Formula & Symmetry & Case & Theory & Remark & Result \\
\hline
Mg₂CaSb₂ & - & slab cut parallel to the (0001) plane, ≈8 Å thick, Mg → Cd substitution at the outermost Mg sites & HSE06@PBE & - & theoretical energy band gap 1.44 eV \\
Na6SbBi & P-6m2 & - & DFT (PBEsol) & - & lattice parameter along the a axis 5.365 Å; unit-cell edge length c 9.547 Å \\
SnSe2 & - & sheet & PBE+D3(BJ) & - & ionization energy 6.15 eV \\
Ga₂IrLi & I4/mmm, tetragonal & neutral Ir-on-Li antisite defect, (001)-oriented, in-plane biaxial strain of +1.5%, supercell size 32 atoms & DFT (PBEsol) & - & near-Fermi-level density of states (DOS, window half-width ≈ 0.4 eV) 0.323 states/eV per atom \\
GeC & P3m1, trigonal & N-for-C substitution (site 4 of 5), substitution level 1/20 & r2SCAN meta-GGA & doubtful & substitution energy E_sub 0.61 eV \\
InAlZnSe₄ & I4̄, tetragonal & neutral Al-on-In antisite defect, 35-atom supercell, referenced to the pure elements & PBE+D3(BJ) & doubtful: it includes the strain energy of another functional's geometry & defect formation energy -0.69 eV \\
Zn2SnGeO6 & R3 & neutral Sn-on-Ge antisite, 40-atom cell, from the pure elements & PBE+D3 & doubtful: it includes the strain energy of another functional's geometry & defect formation energy -0.11 eV \\
GaBP2 & P-4m2 & - & HSE06@PBE & - & theoretical energy band gap 1.08 eV \\
Si2CGe & R3m & - & DFT (PBE) & - & lattice parameter along the a axis 3.452 Å; unit-cell edge length c 35.87 Å \\
CuCo & R3̄m, rhombohedral & - & DFT (PBE) & - & near-Fermi-level density of states (DOS, window half-width ≈ 0.4 eV) 0.957 states/eV per atom; spin polarization near EF -61.20 %; maximum local spin moment 1.511 Bohr magnetons \\
BiZn & Pbca, orthorhombic & (001) surface, film 12.4 angstroms in thickness & DFT (PBEsol) & - & surface energy per unit area 0.22 J/m2 \\
BiSn₂Sb₃Te₈ & Pm, monoclinic & 2D slab, 2-layer & DFT-LDA & - & electron band mass 0.09 m_0 \\